{"compound": "elementary step Si2H6(ads) + I(ads) → SiH3SiH2(ads) + HI(ads) on the Si-terminated (10-12) surface of NbSi2", "method": "harmonic transition-state theory on RPBE//rev-vdW-DF2", "remark": "only an estimate, as no saddle converged", "log10 of the forward rate constant in s⁻¹ (200 °C, per site at unit coverages)": 0.3, "log10 of the forward rate constant in s⁻¹ (300 °C, per site at unit coverages)": 2.6, "log10 of the forward rate constant in s⁻¹ (400 °C, per site at unit coverages)": 4.2, "log10 of the backward rate constant in s⁻¹ (300 °C, per site at unit coverages)": 10.0}
{"compound": "surface reaction Al(CH3CH(CH2)CH3)3(ads) + ScI3(ads) → Al(CH3CH(CH2)CH3)3I(ads) + ScI2(ads) on Al/Sc-terminated Al3Sc(111)", "method": "harmonic transition-state theory on r2SCAN+rVV10//rev-vdW-DF2", "remark": "the same calculation in rev-vdW-DF2 missed its lab check on barriers; no saddle, and the path may rise further", "log10 of the forward rate constant in s⁻¹ (200 °C, per site at unit coverages)": 1.5, "log10 of the forward rate constant in s⁻¹ (300 °C, per site at unit coverages)": 3.6, "log10 of the forward rate constant in s⁻¹ (400 °C, per site at unit coverages)": 5.1}
{"compound": "reaction Ru(Me-amd)2(CO)* → Ru(Me-amd)(CO)* + Me-amd* on Al-terminated RuAl(100)", "system": "Me-amd: N,N'-dimethylacetamidinate", "method": "harmonic transition-state theory on r2SCAN+rVV10//rev-vdW-DF2", "remark": "the same calculation in rev-vdW-DF2 missed its lab check on barriers; the barrier may be too low, as DFT didn't follow the whole path", "log10 of the forward rate constant in s⁻¹ (200 °C)": 7.8, "log10 of the forward rate constant in s⁻¹ (300 °C)": 8.8, "log10 of the forward rate constant in s⁻¹ (400 °C)": 9.5, "log10 of the backward rate constant in s⁻¹ (300 °C, per site at unit coverages)": 2.6}
{"compound": "*SiH3Cl → *SiH2Cl + *H over Mo(111)", "method": "harmonic transition-state theory on r2SCAN+rVV10//rev-vdW-DF2", "remark": "the same calculation in rev-vdW-DF2 missed its lab check on barriers; it probably has a faster way to split", "log10 of the forward rate constant in s⁻¹ (200 °C)": 12.8, "log10 of the forward rate constant in s⁻¹ (300 °C)": 12.9, "log10 of the forward rate constant in s⁻¹ (400 °C)": 12.9, "log10 of the backward rate constant in s⁻¹ (300 °C, per site at unit coverages)": -2.4, "log10 of the reaction probability per collision from the gas (300 °C)": 0.0}
{"compound": "the reaction CH3C* → CH3* + C* on Ru/Si-terminated CsCl-type RuSi(110)", "method": "harmonic transition-state theory on optB88-vdW//rev-vdW-DF2", "remark": "the same calculation in rev-vdW-DF2 missed its lab check on barriers", "log10 of the forward rate constant in s⁻¹ (200 °C)": -5.3, "log10 of the forward rate constant in s⁻¹ (300 °C)": -2.1, "log10 of the forward rate constant in s⁻¹ (400 °C)": 0.1, "log10 of the backward rate constant in s⁻¹ (300 °C, per site at unit coverages)": 4.5}
{"compound": "splitting of chemisorbed Co(CO) into a cobalt adatom and adsorbed CO on CoSi2(110) with a mixed cobalt/silicon termination", "method": "harmonic transition-state theory on RPBE//rev-vdW-DF2", "log10 of the forward rate constant in s⁻¹ (200 °C)": 6.2, "log10 of the forward rate constant in s⁻¹ (300 °C)": 7.3, "log10 of the forward rate constant in s⁻¹ (400 °C)": 8.1, "log10 of the backward rate constant in s⁻¹ (300 °C, per site at unit coverages)": 5.5}
{"compound": "CH3CH(CH2)CH3 group transfer from adsorbed Al(CH3CH(CH2)CH3)Br2 to the Al-terminated Al3Ta(110) surface leaving adsorbed AlBr2", "method": "harmonic transition-state theory on rev-vdW-DF2", "remark": "this method missed its lab check on barriers", "log10 of the forward rate constant in s⁻¹ (200 °C)": 6.8, "log10 of the forward rate constant in s⁻¹ (300 °C)": 7.8, "log10 of the forward rate constant in s⁻¹ (400 °C)": 8.6, "log10 of the backward rate constant in s⁻¹ (300 °C, per site at unit coverages)": 11.8, "log10 of the reaction probability per collision from the gas (300 °C)": 0.0}
{"compound": "the reaction Rh(acac)(CO)2* + O* → Rh(CH3C(O)CHC(CH2)O)(CO)2* + OH* on Rh(111)", "system": "acac: acetylacetonate", "method": "harmonic transition-state theory on rev-vdW-DF2", "remark": "this method missed its lab check on barriers; the barrier may be too low, as DFT didn't follow the whole path", "log10 of the forward rate constant in s⁻¹ (200 °C, per site at unit coverages)": 4.0, "log10 of the forward rate constant in s⁻¹ (300 °C, per site at unit coverages)": 5.5, "log10 of the forward rate constant in s⁻¹ (400 °C, per site at unit coverages)": 6.6, "log10 of the backward rate constant in s⁻¹ (300 °C, per site at unit coverages)": 4.0}
{"compound": "elementary step Ti(HCl)NCl2* → TiNCl2* + HCl* on TiN(100) with mixed N/Ti termination", "method": "harmonic transition-state theory on r2SCAN+rVV10//rev-vdW-DF2", "remark": "the same calculation in rev-vdW-DF2 missed its lab check on barriers; a bond is so stretched that an adsorbate may be little more than its pieces; freeing the products takes more than this barrier; a reactant or product has no intact minimum", "log10 of the forward rate constant in s⁻¹ (200 °C)": 11.5, "log10 of the forward rate constant in s⁻¹ (300 °C)": 11.7, "log10 of the forward rate constant in s⁻¹ (400 °C)": 11.9}
{"compound": "*RuO(C6H6) → *Ru(C6H6) + *O over Ru(10-11)", "method": "harmonic transition-state theory on optB88-vdW//rev-vdW-DF2", "remark": "the same calculation in rev-vdW-DF2 missed its lab check on barriers; close to its periodic image, so may depend on the cell's size", "log10 of the forward rate constant in s⁻¹ (200 °C)": 9.6, "log10 of the forward rate constant in s⁻¹ (300 °C)": 10.2, "log10 of the forward rate constant in s⁻¹ (400 °C)": 10.6, "log10 of the backward rate constant in s⁻¹ (300 °C, per site at unit coverages)": 8.6}
{"compound": "IrCl3* + H* → IrCl2* + HCl* on Ir(111)", "method": "harmonic transition-state theory on r2SCAN+rVV10//rev-vdW-DF2", "remark": "the same calculation in rev-vdW-DF2 missed its lab check on barriers; only an estimate, as no saddle converged", "log10 of the forward rate constant in s⁻¹ (200 °C, per site at unit coverages)": 2.1, "log10 of the forward rate constant in s⁻¹ (300 °C, per site at unit coverages)": 4.2, "log10 of the forward rate constant in s⁻¹ (400 °C, per site at unit coverages)": 5.7}
{"compound": "the reaction H2* → 2 H* on Si-terminated MnP-type RhSi(011) (axes b < a < c)", "method": "harmonic transition-state theory on optB88-vdW//rev-vdW-DF2", "remark": "the same calculation in rev-vdW-DF2 missed its lab check on barriers; DFT didn't follow the whole path", "log10 of the forward rate constant in s⁻¹ (200 °C)": 7.4, "log10 of the forward rate constant in s⁻¹ (300 °C)": 7.9, "log10 of the forward rate constant in s⁻¹ (400 °C)": 8.1, "log10 of the backward rate constant in s⁻¹ (300 °C, per site at unit coverages)": 6.4, "log10 of the reaction probability per collision from the gas (300 °C)": -3.7}